{"formula": "Ag1 In1 Mg2 Se4", "sg": "Cm, monoclinic", "case": "point defect S_i", "xc": "r2SCAN+rVV10, against HSE06's band edges", "acceptor level above the VBM [eV]": 1.10, "depth of the defect's deepest level from the nearer band edge [eV]": 0.06}
{"formula": "Cu2ZnSiTe2Se2", "sg": "C2", "case": "Ag on Zn's site", "xc": "a hydrogen-like model (on r2SCAN's band mass)", "remark": "a hydrogen-like estimate", "acceptor level above the VBM [eV]": 0.05, "depth of the defect's deepest level from the nearer band edge [eV]": 0.05}
{"formula": "Be4Te3Se", "sg": "P-4m2", "case": "Ag on Be's site", "xc": "r2SCAN, against HSE06's band edges", "acceptor level above the VBM [eV]": 0.49, "depth of the defect's deepest level from the nearer band edge [eV]": 0.49}
{"formula": "2H-WSe2", "case": "point defect Ge_Se", "xc": "r2SCAN+rVV10, against HSE06's band edges", "acceptor level above the VBM [eV]": 0.47, "depth of the defect's deepest level from the nearer band edge [eV]": 0.47}
{"formula": "As3 Sb1 Si2 Zn2", "sg": "C2, monoclinic", "case": "vanadium dopant on a silicon site", "xc": "r2SCAN, against HSE06's band edges", "acceptor level above the VBM [eV]": 0.40, "depth of the defect's deepest level from the nearer band edge [eV]": 0.40}
{"formula": "Hg1 Mg1 Te2", "sg": "R3m, rhombohedral", "case": "point defect Cs_Mg", "xc": "r2SCAN+rVV10, against HSE06's band edges", "acceptor level above the VBM [eV]": 0.54, "depth of the defect's deepest level from the nearer band edge [eV]": 0.49, "defect emission peak energy [eV]": 0.16, "classical energy barrier to non-radiative capture at the defect [eV]": 0.02}
{"formula": "wurtz-stannite Cu2CdSiSe4", "case": "point defect O_i", "xc": "r2SCAN, against HSE06's band edges", "acceptor level above the VBM [eV]": 0.82, "depth of the defect's deepest level from the nearer band edge [eV]": 0.75}
{"formula": "Zn2TeSe", "sg": "R3m", "case": "Cu on Zn's site", "xc": "r2SCAN+rVV10, against HSE06's band edges", "acceptor level above the VBM [eV]": 0.37, "depth of the defect's deepest level from the nearer band edge [eV]": 0.37}
{"formula": "Cd1 Cu2 Ge1 S2 Se2", "sg": "C2, monoclinic", "case": "point defect P_S", "xc": "r2SCAN, against HSE06's band edges", "acceptor level above the VBM [eV]": 0.08, "depth of the defect's deepest level from the nearer band edge [eV]": 0.08}
{"formula": "As4 Cd2 Ge1", "sg": "Pnma, orthorhombic", "case": "point defect F_i", "xc": "a hydrogen-like model (on r2SCAN's band mass)", "remark": "a hydrogen-like estimate", "acceptor level above the VBM [eV]": 0.02, "depth of the defect's deepest level from the nearer band edge [eV]": 0.02}
{"formula": "Cu1 In2 P1 S2", "sg": "I-4m2, tetragonal", "case": "point defect v_Cu", "xc": "a hydrogen-like model (on r2SCAN+rVV10's band mass)", "remark": "a hydrogen-like estimate", "acceptor level above the VBM [eV]": 0.05, "depth of the defect's deepest level from the nearer band edge [eV]": 0.05}
{"formula": "As2 Se1 Te2", "sg": "R-3m, rhombohedral", "case": "point defect Sb_Se", "xc": "a hydrogen-like model (on r2SCAN+rVV10's band mass)", "remark": "a hydrogen-like estimate", "acceptor level above the VBM [eV]": 0.00, "depth of the defect's deepest level from the nearer band edge [eV]": 0.00}